{"compound": "ZnK₂O₂", "space_group": "Ibam", "method": "the study of doping limits (r2SCAN, against HSE06's band edges)", "VBM-referenced Fermi energy at the hole-doping limit [eV]": 0.09, "n-type doping limit below the conduction band minimum [eV]": 0.65}
{"compound": "PtNiP₄", "space_group": "P2₁/c", "method": "the study of doping limits (r2SCAN, against HSE06's band edges)", "VBM-referenced Fermi energy at the hole-doping limit [eV]": -0.85, "n-type doping limit below the conduction band minimum [eV]": -1.34}